Crystal; Space group; Method; Density of states within about 0.2 eV of the Fermi level [states/eV per atom]; Mean Fermi velocity [10⁵ m/s]
rhombohedral TaHfCN; #160; r2SCAN-L; 0.303; 7.466